Calculated properties

SCAN gives Hf3Si5C8 in P3m1 (remark: doubtful: it includes the strain energy of another functional's geometry) a formation energy of -0.17 eV/atom.